DFT results

Calculations on the reaction Mo(PhEt)2 → Mo(PhEt)* + PhEt (Mo(PhEt)2 = bis(ethylbenzene)molybdenum) on methylated amorphous SiO2 (a model of SiOCH), with 2.8 Si-CH3 and 1.4 OH per nm² (1.45 nm² cell) with HSE06-D3(BJ)//r2SCAN+rVV10 (remark: r2SCAN+rVV10 missed its lab check on barriers; a higher saddle may lie on the way; a lower path may exist; an approximate top, which may be no true saddle; one patch of a glass that a learned potential made; the saddle covers only part of the step; the saddle may be that of another motion; the slab may have a lower form) yield a surface reaction barrier starting from the adsorbed state of 2.34 eV and an E_TS relative to the separated reactants of 1.34 eV.